Compound, Symmetry, Functional, Volume per atom [Å^3/atom]
MgIrAs₂Se₆, P2₁, r2SCAN+rVV10, 21.5